With r²SCAN+rVV10 with HSE06 band edges, we obtain for K2UO4(001) [I4/mmm] covered by Si(100) [Fd-3m] a VBO (film − the substrate) of 2.15 eV and a CBO (film − the substrate) of -0.0218 eV.
With r²SCAN+rVV10 with HSE06 band edges, we obtain for Ge(100) [Fd-3m] covered by MgO(100) [Fm-3m], fit 3 a VBO (film − the substrate) of -2.17 eV and a CBO (film − the substrate) of 3.85 eV. When the interface of Ge with MgO is measured, the valence band offset is 3.68 eV (Ge's edge is the higher, MgO film on n-type Ge(001), XPS core-level) and the conduction band offset is 3.48 eV (MgO's edge is the higher, from measured valence offset and band gaps 7.83 and 0.67 eV, XPS core-level).